Calculated properties

scission of surface-bound CHC into surface-bound CH and a carbon adatom on Ir(100) / harmonic transition-state theory on RPBE//rev-vdW-DF2 / log10 k_fwd (s⁻¹) at 200 °C: -0.8 / log10 k_fwd (s⁻¹) at 300 °C: 1.6 / log10 k_fwd (s⁻¹) at 400 °C: 3.3 / 300 °C reverse rate constant per site at unit coverages, log10(k/s⁻¹): -3.8